Computed values

With transition-state theory on ωB97M-V//r2SCAN+rVV10, we obtain for the reaction C3H9Si* + H2O → C3H10OSi + H* at a full inhibitor layer of (dimethylamino)trimethylsilane (bound by SiMe3(NMe2) + H* → SiC3H9* + C2H7N; 2.7 per nm²) on a-Al2O3 (7.2 OH/nm²) (cell footprint 1.11 nm², gas pressure set to 10 Pa) (remark: r2SCAN+rVV10 missed its lab check on layers' densities and losses; a higher saddle may lie on the way; a lower path may exist; one patch of a glass that a learned potential made; the slab has a lower form; with estimated vibrations) a log10(net TOF / s⁻¹) at 150 °C, without competing reactions of -11.9, a log10(net TOF / s⁻¹) at 250 °C, without competing reactions of -9.6, a log10(net TOF / s⁻¹) at 350 °C, without competing reactions of -7.9 and a log10(net TOF / s⁻¹) at 450 °C, without competing reactions of -6.7.
With rev-vdW-DF2, we obtain for CH3CCH* on Si-terminated IrSi(011) (setting with b < a < c) a d(C_ads–Si_surf), shortest of 1.88 Å, a d(C_ads–Ir_surf), shortest of 2.25 Å, a carbon–hydrogen bond length in the adsorbate of 1.10 Å and a longest C-C bond length in the adsorbate of 1.51 Å.
With LAK on r2SCAN geometries, we obtain for an O atom (bonded to 2 In and 1 Ga; 3.28 Å from the defect) at an O vacancy holding one H (charge -1; as H on metal; the missing O was bonded to 2 In and 2 Zn; nearest metals Ga at 1.6 Å, In at 1.6 Å, Zn at 2.1 Å, Ga at 3.2 Å and Zn at 3.4 Å) in amorphous indium gallium zinc oxide with an atomic ratio of In:Ga:Zn = 3:1:1 (remark: such values missed their lab check; a learned potential made the glass; it may ionize in a larger cell; metals trap two of the electrons, and in HSE06 such forms are almost never as stable as charge +1) a ¹⁷O quadrupolar coupling constant C_Q of 2.07 MHz.
Calculations on gas-phase dissociative attachment (e + CoCl(NH2) → NH2 + CoCl⁻) with PBE0-D3(BJ)//ωB97X-D3(BJ) (remark: not checked against measurements) yield a thermodynamic energy threshold E_thr at 0 K of 1.92 eV.